AuScSn (No. 189) by PBEsol -> formation energy per atom -0.68 eV per atom
BMoTa (No. 63) by RPA@r²SCAN -> formation energy per atom -0.58 eV per atom
DyPd5Ge2 (Immm) by PBEsol -> formation energy per atom -0.69 eV per atom
GeH4 (C2/c) by RPA@r²SCAN -> formation energy per atom 0.32 eV per atom
SrTlAlSe4 (P4/nbm) by MACE-MPA-0 (machine-learned potential) -> formation energy per atom -1.01 eV per atom
GeInP (No. 160) by LDA (remark: doubtful: it includes the strain energy of another functional's geometry) -> formation energy per atom 0.06 eV per atom
NbPt2Se6 (No. 12) by HSE06+D3(BJ) (remark: doubtful: it includes the strain energy of another functional's geometry) -> formation energy per atom -0.48 eV per atom
AlZr4In5 (P4/mmm) by LDA (remark: doubtful: it includes the strain energy of another functional's geometry) -> formation energy per atom -0.27 eV per atom
Au2BaMgZn (No. 22), chemically ordered, F222 by PET-OMat-S (machine-learned potential) -> formation energy per atom -0.58 eV per atom
InOSi (No. 166) by PBEsol -> formation energy per atom -0.69 eV per atom
NiPdSr2Te4 (No. 12) by PBEsol -> formation energy per atom -0.80 eV per atom
AlMn6Pt (No. 200) by LDA (remark: doubtful: it includes the strain energy of another functional's geometry) -> formation energy per atom 0.59 eV per atom
Cu2CdSiSe2Te2 (C2) by MS-PBEl -> formation energy per atom -0.23 eV per atom
AlO6Y3 (No. 146) by MACE-MPA-0 (machine-learned potential) -> formation energy per atom -3.46 eV per atom
O4PtSr2 (No. 65) by r²SCAN -> formation energy per atom -2.08 eV per atom
Cr8TiV3 (No. 115) by vdW-DF-C09 (remark: doubtful: it includes the strain energy of another functional's geometry) -> formation energy per atom 0.00 eV per atom